A nitrogen-for-oxygen substitution (6-fold site) in A-type La2O3 ((0001)-oriented, in-plane biaxial strain of +1%, 1 of 18 sites doped) was studied in PBE, where its ΔE_sub equals 5.26 eV.

Within PBEsol, P substituting for C (site 2 of 5) in SiC in P3m1 (1 in 20) (remark: doubtful: it includes the strain energy of another functional's geometry) is found to have a ΔE_sub of 2.34 eV.